Calculations on SrCa3Sn2O8 (Amm2) with SevenNet-l3i5 (machine-learned potential) (remark: doubtful: the cell and its end members may not have kept one structure) yield an energy of mixing from Sr2SnO4 and Ca2SnO4 in the I4/mmm structure of 6.222 meV/atom.